Calculated properties

At the r2SCAN level, triclinic AgInMnS₃ [#1] (+1% biaxial strain in the (001) plane) shows a Γ-point frequency of the computational cell's topmost phonon branch of 335.9 1/cm, a largest on-site spin moment of 4.300 μB, an E_strain of 1.172 meV/atom and a mean biaxial stress (tension positive) of 0.804 GPa.

At the PBEsol level, Ti2TaNbRu4 [P4/mmm] shows a calculated E_gap of 0.00 eV.

According to rVV10, trigonal HfMoS₃Te [#156] has an atomic volume of 22.2 Å³ per atom.

According to vdW-DF-cx, tetragonal AgHfTi [#129] (remark: doubtful: it includes the strain energy of another functional's geometry) has a heat of formation of -0.07 eV/atom.

According to SOGGA, rhombohedral Ga₃In₂P₄Sb [#160] has a heat of formation of -0.17 eV/atom.

At the PET-OMat-S (machine-learned potential) level, orthorhombic C₂Hf₃N₂Nb [#65] shows a heat of formation of -1.28 eV/atom.

At the r2SCAN level, Zr2MgIn [Pmmm] shows a crystallographic density D_x of 6.081 g cm⁻³, a mean nearest-neighbour distance of 3.121 Å, a lattice parameter a of 3.227 Å, a b lattice parameter of 4.344 Å, a cell length c of 6.264 Å and a mean bond length between the Mg site and its 12 nearest neighbours of 3.147 Å.

At the r2SCAN+SOC level, Mg6Bi2N [Fm-3m] shows an atomic volume of 20.4 Å³ per atom.

According to PBEsol, orthorhombic Ge₂Si₄W₃ [#21] has a B_0 of 218 GPa.

At the HSE06+D3(BJ) level, 2H-TaS2 [P63/mmc] (-1.5% uniaxial strain along [1-100]) shows a lowest Γ-point phonon frequency excluding acoustic modes (imaginary reported as negative) of 34.47 1/cm.

According to PBEsol, TaV3CN [Cm] (remark: doubtful: the cells may differ in a second way, such as a distortion that only some of them made, so their differences needn't come from the stated change) has an electrical resistivity at 300 K of 21.9 uOhm cm.

At the r2SCAN level, MgTiRhIn [F-43m] shows a crystallographic density D_x of 7.241 g cm⁻³, a mean nearest-neighbour distance of 2.784 Å, a lattice parameter a of 6.431 Å and a mean bond length between the In site and its 8 nearest neighbours of 2.784 Å.

At the HSE06 level, rhombohedral Pb₂STe [#166] (at 2 GPa) shows a calculated min. direct gap of 0.861 eV.

According to r2SCAN+SOC, cubic MgPtSi [#216] has a heat of formation of -0.63 eV/atom.

According to r2SCAN+SOC, In3Al3P2Sb4 [P3m1] has an atomic volume of 29.0 Å³ per atom.

At the r2SCAN level, CdInPTe [R3m] shows an atomic volume of 30.0 Å³ per atom.